Within r2SCAN+rVV10, AgAsRb₂S₄ (P1̄) is found to have an isochoric specific heat at 298 K of 0.384 J/(g K).

Within r2SCAN meta-GGA, Na2Zn(PO4)(OH) (P21/c) is found to have an isochoric specific heat at 298 K of 0.759 J/(g K).

FeHf₂PtSb₂ (I4̄2d) was studied in r2SCAN meta-GGA, where its isochoric specific heat at 298 K equals 0.167 J/(g K).

Within r2SCAN+U, MnFeTi2O6 (P1) is found to have an isochoric specific heat at 298 K of 0.632 J/(g K).

Within r2SCAN meta-GGA, InLiO₈W₂ (C2/c) is found to have an isochoric specific heat at 298 K of 0.357 J/(g K).

Within r2SCAN+rVV10, EuI₃Rb (Cmcm) is found to have an isochoric specific heat at 298 K of 0.200 J/(g K).

AsPSiZn (Cc) was studied in r2SCAN meta-GGA, where its isochoric specific heat at 298 K equals 0.434 J/(g K).

wurtzite-kesterite Ag₂S₄SiZn was studied in r2SCAN meta-GGA, where its isochoric specific heat at 298 K equals 0.405 J/(g K).

Within r2SCAN meta-GGA, YRhO3 (Pnma) is found to have an isochoric specific heat at 298 K of 0.401 J/(g K).

La₃O₆Y (Ia3̄) was studied in r2SCAN meta-GGA, where its isochoric specific heat at 298 K equals 0.354 J/(g K).

Within r2SCAN meta-GGA, Li₄O₄Pb (Cmcm) is found to have an isochoric specific heat at 298 K of 0.556 J/(g K).

Within r2SCAN+U, FeMg₂O₆Sb (R3) is found to have an isochoric specific heat at 298 K of 0.570 J/(g K).

Bi₆Ca₄O₁₃ (Amm2) was studied in r2SCAN meta-GGA, where its isochoric specific heat at 298 K equals 0.300 J/(g K).

Within r2SCAN meta-GGA, Gd₂O₅Si (C2/c) is found to have an isochoric specific heat at 298 K of 0.347 J/(g K).

Mg₂O₇PV (Cm) was studied in r2SCAN meta-GGA, where its isochoric specific heat at 298 K equals 0.767 J/(g K).

Ag3NbTe2S2 (Cmm2) was studied in r2SCAN+rVV10, where its isochoric specific heat at 298 K equals 0.255 J/(g K).